## the gas-phase dissociative electron attachment e⁻ + HfCl2(NH3) → HfCl(NH3)⁻ + Cl
ωB97M-V//ωB97X-D3(BJ) results
remark: not checked against measurements; spin-contaminated; a ground state's spin is unsure
thermochemical onset at 0 K: 4.86 eV

## gaseous PtI2⁺, cation of: platinum diiodide
ωB97M-V//ωB97X-D3(BJ) results
remark: the ion may have a lower form
multiplicity of the electronic ground state: 2

## oxidative addition reaction RhCl3 + HCl → RhHCl4 in the gas phase
transition-state theory with Eckart tunneling on ωB97M-V//ωB97X-D3(BJ) results
remark: this method missed its lab check on rates; a ground state's spin is unsure; needs a change of spin, so may be far slower; may be far slower at low pressure; a path in another spin may be far faster
log10 k_HPL (triplet pathway, T = 100 °C, k in cm³/molecule/s): -28.1
log10 k_HPL (triplet pathway, T = 200 °C, k in cm³/molecule/s): -24.7
log10 k_HPL (triplet pathway, T = 300 °C, k in cm³/molecule/s): -22.5
log10 k_HPL (triplet pathway, T = 400 °C, k in cm³/molecule/s): -20.9

## the reaction SiBr3N(CH3)2* → SiBr2N(CH3)2* + Br* on Si-terminated hexagonal MoSi2(10-11)
optB88-vdW//rev-vdW-DF2 results
remark: not checked against measurements; the surface itself rearranges
reaction energy E_rxn, non-interacting separate adsorbates: -1.23 eV

## Nb3Al2N (space group P4132), r2SCAN-relaxed structure
LAK results
resistivity–mean free path product, constant-λ approximation: 40.4 ×10⁻¹⁶ Ω m²

## the gas-phase reaction Ru(EtCp)2 + Si(NH2)4 → Ru(NHSi(NH2)3)(EtCp) + EtCpH, second reactant: a molecular model of an amino group; surface modeled: silicon nitride; EtCpH: 1-ethylcyclopentadiene
transition-state theory with Eckart tunneling on ωB97M-V//ωB97X-D3(BJ) results
remark: not checked against measurements; another of the model's groups binds in the highest saddle, which may lie too low
log10 per-collision reaction probability (HPL, 100 °C): -34.1
log10 per-collision reaction probability (HPL, 200 °C): -28.3
log10 per-collision reaction probability (HPL, 300 °C): -24.5
log10 per-collision reaction probability (HPL, 400 °C): -21.8

## Sc in place of Al at the 180° domain wall on (10-10) in wurtzite AlN, the zigzag inversion boundary IDB*, at +2% biaxial strain across the polar axis, charge 0, one defect per 93 Å² of wall, wall moving held flat
r2SCAN on r2SCAN+rVV10 geometries results
remark: not checked against measurements
domain-wall step barrier through the defect, easier direction: 2.455 eV
migration barrier for the domain-wall step through the defect, harder direction: 2.612 eV
overall energy barrier for the domain wall to pass the defect, easier direction: 2.668 eV
ΔE_barrier for the DW to pass the defect, overall, harder direction: 2.679 eV
intrinsic domain-wall motion barrier (no defect) for the same wall area: 2.541 eV

## In-Ga-Zn oxide (amorphous, 3:2:1 metal atomic ratio), In atom (bonded to 6 O; 3.41 Å from the defect) at interstitial H (charge +1; as a hydroxyl; nearest metals In at 2.6 Å, Ga at 2.6 Å, In at 2.8 Å, In at 3.1 Å and In at 3.1 Å)
LAK on r2SCAN geometries results
remark: such values missed their lab check, which had only other elements; a learned potential made the glass; includes a lasting rearrangement of the glass; the sign means little, as η is near 1
¹¹⁵In NMR quadrupolar coupling parameter C_Q: -161 MHz